Computed values

HSE06 predicts that a trigonal BiScMoO6(10-12) slab [P-31c, trigonal] (2 O termination above O, from the bulk band edges) has an E_vac − E_VBM of 6.75 eV.

r2SCAN with HSE06 band edges predicts that S on N's site in Y2(CN2)3 [R-3c] (in equilibrium with the phases into which the crystal would decompose) has a defect formation energy at the valence band maximum (q = +1) of 0.19 eV, a defect formation energy at the valence band maximum (q = 0) of 3.48 eV, a defect formation energy at the valence band maximum (q = -1) of 6.32 eV, a defect formation energy at the valence band maximum (q = -2) of 11.08 eV and a defect formation energy at the valence band maximum (q = -3) of 16.75 eV.

r2SCAN gives a tetragonal Sc4CSb2(001) slab [I4/mmm, tetragonal] (Sc termination above Sb) a perpendicular relaxation of the outermost scandium atoms away from the slab's central plane of -0.11 angstrom.

r2SCAN+rVV10 with HSE06 band edges gives the F_S defect in cubic ordered Mg0.25Hg0.75S [P-43m, cubic] (under the most favorable growth conditions for the defect) a defect formation energy at the valence band maximum (q = +1) of 0.36 eV, a defect formation energy at the valence band maximum (q = 0) of 1.72 eV and a defect formation energy at the valence band maximum (q = -1) of 3.10 eV.